First-principles data

At the GGA-PBEsol level, random substitution of aluminum by antimony in tetragonal copper dialuminide (CuAl2) [I4/mcm] (2.9 per 100 lattice sites, or 4% of the Al sites) shows a shortest distance from Sb to the nearest Sb of 3.37 Å, a shortest distance from Sb to the nearest Cu of 2.61 Å, a shortest distance from Sb to the nearest Al of 2.71 Å, a shortest distance from Cu to the nearest Cu of 2.40 Å, a shortest distance from Cu to the nearest Al of 2.50 Å and a shortest distance from Al to the nearest Al of 2.65 Å.